Relaxed structures from a DFT study of TiCp(NMe2)3 adsorbed on α-cristobalite SiO2(101) with 4.9 single silanols per nm²

They can include metastable forms and reference structures, such as a clean host or a free molecule. Learned potentials proposed many of the starting structures, and made any amorphous part.

A slab (C11H39N3O64Si32Ti), relaxed in r2SCAN+rVV10 with the first 40 atoms held:
150
Lattice="12.8567 0 0 -2.0524 12.6918 0 0 0 32" pbc="T T F"
H 7.08 2.814 5
H 3.353 5.987 5
H -0.375 9.16 5
H 8.755 12.333 5
H 1.73 0.184 5.474
H 10.859 3.357 5.474
H 7.132 6.53 5.474
H 3.405 9.703 5.474
O 5.86 1.102 6.332
O 2.133 4.275 6.332
O 11.262 7.448 6.332
O 7.535 10.621 6.332
Si 6.589 2.542 6.355
Si 2.862 5.715 6.355
Si -0.866 8.888 6.355
Si 8.264 12.061 6.355
Si 2.254 0.294 6.843
O 9.267 0.518 6.773
Si 11.383 3.467 6.843
O 5.539 3.691 6.773
Si 7.656 6.64 6.843
O 1.812 6.864 6.773
Si 3.929 9.813 6.843
O 10.941 10.037 6.773
O 0 2.816 6.898
O 9.129 5.989 6.898
O 5.402 9.162 6.898
O 1.675 12.335 6.898
Si 5.232 0.017 7.345
O 2.383 1.84 7.29
Si 1.505 3.19 7.345
O 11.512 5.013 7.29
Si 10.634 6.363 7.345
O 7.785 8.186 7.29
Si 6.907 9.536 7.345
O 4.058 11.358 7.29
O 7.806 2.577 7.414
O 4.078 5.75 7.414
O 0.351 8.923 7.414
O 9.48 12.096 7.414
Si 1.648 8.067 7.85
Si 10.776 11.238 7.849
Si 9.107 1.719 7.851
O 10.408 2.677 7.863
Si 5.376 4.892 7.852
O 6.68 5.845 7.865
O 2.955 9.016 7.866
O -0.773 12.188 7.865
O 5.274 0.624 8.841
O 1.55 3.837 8.821
O 10.643 6.994 8.834
O 6.956 10.16 8.826
O 8.936 1.142 9.348
O 5.164 4.321 9.349
O 10.55 10.671 9.342
O 1.418 7.514 9.351
O 0.14 2.124 10.209
Si 4.65 0.361 10.302
Si 0.9 3.552 10.263
O 9.224 5.343 10.293
Si 10.014 6.755 10.3
O 5.534 8.49 10.278
Si 6.312 9.91 10.278
O 1.809 11.638 10.29
O 3.614 1.555 10.637
O -0.136 4.734 10.623
O 5.289 11.12 10.587
O 9.013 7.963 10.677
Si 9.434 1.354 10.875
Si 5.67 4.499 10.877
Si 1.942 7.666 10.872
Si 11.092 10.852 10.855
O 3.421 7.044 11.006
O -0.3 10.19 10.983
O 10.912 0.743 11.102
O 7.142 3.873 11.057
O 9.541 2.918 11.257
O 5.767 6.054 11.307
O -1.613 12.412 11.256
O 5.809 0.378 11.43
Si 12.461 1.098 11.351
O 2.065 3.564 11.387
Si 8.67 4.273 11.382
O 11.203 6.739 11.4
Si 4.946 7.449 11.372
O 2.05 9.21 11.355
O 7.471 9.944 11.4
Si 1.213 10.594 11.371
O 8.395 0.568 11.826
Si 3.377 2.694 11.76
O 4.649 3.688 11.84
Si -0.347 5.863 11.765
O 0.932 6.855 11.843
Si 8.8 9.111 11.809
Si 5.102 12.225 11.76
O 10.078 10.097 11.855
O -0.18 1.805 12.808
O 5.111 8.166 12.815
O 1.324 11.341 12.815
O 8.743 4.893 12.879
H 0.723 1.771 13.152
O 3.028 1.99 13.189
O -0.619 5.153 13.203
H 9.605 5.16 13.217
H 3.545 5.543 13.245
H 5.154 10.524 13.182
O 4.938 11.466 13.184
H 3.382 1.103 13.325
H -0.459 4.203 13.251
O 8.62 8.489 13.294
H 7.778 8.053 13.456
H 4.77 7.674 13.631
H 1.408 10.802 13.61
H 2.171 8.492 13.877
H 5.807 5.474 13.958
H 2.304 6.305 14.243
C 3.266 5.8 14.274
H 3.505 10.662 14.69
H 3.133 4.845 14.803
N 4.295 6.614 14.912
C 2.252 8.837 14.897
C 5.544 5.851 14.954
H 6.37 6.468 15.302
C 2.97 9.974 15.328
H 6.931 10.383 15.316
H 5.459 4.983 15.621
H 5.309 10.953 15.71
H 1.142 7.281 16.043
C 1.717 8.196 16.038
C 6.143 10.367 16.083
H 7.735 8.262 16.21
Ti 4.098 8.034 16.274
N 5.76 9.005 16.404
C 2.878 10.035 16.741
H 3.4 5.206 17.008
C 6.925 8.318 16.951
H 6.553 10.874 16.969
C 2.098 8.942 17.176
H 6.676 7.311 17.278
H 3.342 10.777 17.372
N 4.226 6.94 17.849
H 7.322 8.872 17.815
C 3.587 5.652 17.985
H 1.853 8.701 18.2
H 2.624 5.726 18.517
H 4.218 4.96 18.561
H 4.961 8.516 19.021
C 4.498 7.535 19.138
H 5.181 6.903 19.724
H 3.581 7.657 19.737

A slab (C11H39N3O64Si32Ti), relaxed in r2SCAN+rVV10 with the first 40 atoms held:
150
Lattice="12.8567 0 0 -2.0524 12.6918 0 0 0 32" pbc="T T F"
H 7.08 2.814 5
H 3.353 5.987 5
H -0.375 9.16 5
H 8.755 12.333 5
H 1.73 0.184 5.474
H 10.859 3.357 5.474
H 7.132 6.53 5.474
H 3.405 9.703 5.474
O 5.86 1.102 6.332
O 2.133 4.275 6.332
O 11.262 7.448 6.332
O 7.535 10.621 6.332
Si 6.589 2.542 6.355
Si 2.862 5.715 6.355
Si -0.866 8.888 6.355
Si 8.264 12.061 6.355
Si 2.254 0.294 6.843
O 9.267 0.518 6.773
Si 11.383 3.467 6.843
O 5.539 3.691 6.773
Si 7.656 6.64 6.843
O 1.812 6.864 6.773
Si 3.929 9.813 6.843
O 10.941 10.037 6.773
O 0 2.816 6.898
O 9.129 5.989 6.898
O 5.402 9.162 6.898
O 1.675 12.335 6.898
Si 5.232 0.017 7.345
O 2.383 1.84 7.29
Si 1.505 3.19 7.345
O 11.512 5.013 7.29
Si 10.634 6.363 7.345
O 7.785 8.186 7.29
Si 6.907 9.536 7.345
O 4.058 11.358 7.29
O 7.806 2.577 7.414
O 4.078 5.75 7.414
O 0.351 8.923 7.414
O 9.48 12.096 7.414
Si 10.776 11.239 7.846
Si 9.107 1.719 7.853
O 10.409 2.675 7.864
Si 5.376 4.894 7.858
O 6.683 5.843 7.864
Si 1.645 8.066 7.854
O 2.954 9.014 7.866
O -0.773 12.189 7.865
O 5.276 0.614 8.846
O 1.542 3.827 8.825
O 10.658 7.011 8.821
O 6.974 10.142 8.831
O 10.542 10.672 9.337
O 8.926 1.154 9.356
O 5.163 4.363 9.371
O 1.397 7.525 9.356
O 0.117 2.122 10.222
O 9.234 5.316 10.216
Si 4.644 0.345 10.304
Si 0.887 3.547 10.266
Si 10 6.744 10.265
O 5.468 8.506 10.254
Si 6.293 9.903 10.268
O 1.769 11.638 10.274
O 5.296 11.144 10.529
O 3.632 1.561 10.637
O -0.149 4.731 10.62
O 8.973 7.934 10.626
Si 9.402 1.352 10.891
Si 5.642 4.554 10.909
Si 1.904 7.667 10.887
Si 11.055 10.851 10.857
O 3.381 7.044 11.009
O -0.339 10.188 11.008
O 10.883 0.754 11.131
O 7.126 3.951 11.092
O 9.49 2.916 11.292
O -1.648 12.409 11.27
O 5.786 0.316 11.448
Si 12.435 1.101 11.366
O 2.051 3.548 11.389
Si 8.672 4.308 11.359
O 5.731 6.102 11.366
O 11.17 6.743 11.38
Si 4.892 7.486 11.381
O 2.012 9.214 11.369
O 7.431 9.885 11.416
Si 1.18 10.598 11.362
O 8.371 0.552 11.842
Si 3.376 2.696 11.761
Si -0.388 5.862 11.755
O 0.891 6.847 11.847
Si 8.778 9.059 11.783
O 10.018 10.096 11.831
Si 5.097 12.175 11.768
O 4.627 3.715 11.856
O -0.207 1.8 12.828
O 8.838 5.02 12.815
O 5.02 8.158 12.849
O 1.299 11.385 12.791
H 4.952 9.122 12.933
H 9.741 5.109 13.147
O 4.969 11.283 13.098
H 3.251 1.021 13.225
H 0.7 1.788 13.164
O 3.047 1.964 13.184
H 7.035 2.467 13.178
O -0.745 5.142 13.172
O 8.682 8.384 13.249
H -0.461 4.227 13.28
H 8.259 7.522 13.31
H 1.311 10.877 13.605
H 7.958 11.239 13.883
H 5.497 11.471 13.955
H 9.331 2.451 14.093
C 6.691 2.536 14.217
H 5.675 2.154 14.253
H 4.926 0.152 14.353
H 9.728 0.222 14.355
H 6.667 3.605 14.473
H 6.615 9.478 14.724
C 7.707 11.893 14.729
N 7.584 1.811 15.102
C 8.886 2.47 15.098
H 3.638 10.49 15.287
N 6.425 11.503 15.315
H 8.779 3.527 15.378
C 3.069 12.628 15.391
H 8.521 11.811 15.463
C 6.468 10.079 15.63
H 9.575 1.989 15.791
C 3.485 11.375 15.884
H 5.557 9.748 16.125
Ti 7.39 0.232 16.177
H 7.314 9.851 16.294
H 4.844 1.895 16.418
C 5.098 0.848 16.475
C 3.735 11.508 17.268
C 5.509 0.154 17.634
N 8.524 0.658 17.667
H 7.803 2.624 17.788
H 4.105 10.736 17.928
H 7.322 11.447 17.882
C 8.364 1.903 18.385
C 7.198 12.373 18.444
H 5.621 0.576 18.622
H 9.342 2.346 18.622
H 10.25 0.055 18.708
H 7.833 1.762 19.34
H 6.684 12.134 19.389
